Q: What does WC give for a neutral Rh vacancy in SrMgRh2Ge2 (P4mm) (24-atom cell, from the pure elements) (remark: doubtful: it includes the strain energy of another functional's geometry)?
A: The ΔE<sub>f</sub> is 1.95 eV.

Q: What does HSEsol give for triclinic ordered Cs<sub>2</sub>SeTe<sub>1.5</sub>S<sub>0.5</sub> (P1) (remark: doubtful: it includes the strain energy of another functional's geometry)?
A: The mixing enthalpy with respect to Cmc21 Cs<sub>2</sub>SeS<sub>2</sub> and Cmc21 Cs<sub>2</sub>SeTe<sub>2</sub> is 11.04 meV/atom.

Task: estimate the optB88-vdW result for a neutral vacancy on the C sublattice (V<sub>C</sub>) (site 1 of 4) in rhombohedral Hf<sub>6</sub>TiC<sub>7</sub> (R-3m) (42-atom cell, from the pure elements) (remark: doubtful: it includes the strain energy of another functional's geometry).
Answer: ΔE<sub>f</sub> 1.04 eV

Q: What does r2SCAN+SOC give for a neutral vacancy on the As sublattice (V<sub>As</sub>) in tetragonal Cs<sub>2</sub>Cd<sub>2</sub>AsBi (P4mm) (24-atom cell)?
A: The DOS within ~0.4 eV of E<sub>F</sub> is 0.173 states/eV per atom.

Task: estimate the DFT (PBEsol) result for tetragonal BeNa<sub>2</sub>SiSe<sub>4</sub> (I-4).
Answer: atomic volume 23.1 Å³ per atom

Q: What does MACE-MPA-0 (machine-learned potential) give for orthorhombic ordered Hf<sub>0.25</sub>Zr<sub>0.75</sub>As<sub>0.125</sub>P<sub>0.875</sub> (Fmm2) (close pair)?
A: The energy change ΔE on forming the pair from isolated defects is -0.063 eV.

Q: What does BEEF-vdW give for a neutral Sb vacancy (4-fold site) in Ca2Rh4InSb3 (P-4m2) (30-atom cell)?
A: The DOS within ~0.4 eV of E<sub>F</sub> is 0.606 states/eV per atom.

Task: estimate the DFT (PBEsol) result for hexagonal TaFeB(10-10) (P-62m) (20.5 Å film).
Answer: calculated band gap 0.00 eV